orthorhombic Ba2CoAuN2 in Pmmm, #47 by AM05 (remark: doubtful: it includes the strain energy of another functional's geometry) => ΔE_f -0.41 eV/atom
orthorhombic KTlCdHfS4 in I222, #23 by DFT-HSE06 => theoretical E_g^dir 3.667 eV